Simulation summary

LDA gives a neutral tellurium self-interstitial in Hg4ZnSeTe4 (I-4) (30-atom cell) a calculated HOMO-LUMO gap of 0.051 eV.